{"compound": "low-density a-InGaZnO4 (ρ = 5.53 g/cm³)", "system": "In atom (bonded to 6 O; 3.84 Å from the defect) at an O vacancy (charge 0; the missing O was bonded to 2 Ga and 3 Zn; nearest metals Zn at 1.7 Å, Ga at 1.7 Å, Ga at 2.3 Å, Zn at 2.4 Å and Zn at 2.5 Å)", "method": "LAK on r2SCAN geometries", "remark": "such values missed their lab check, which had only other elements; a learned potential made the glass", "¹¹⁵In nuclear quadrupole coupling constant (C_Q) [MHz]": -131}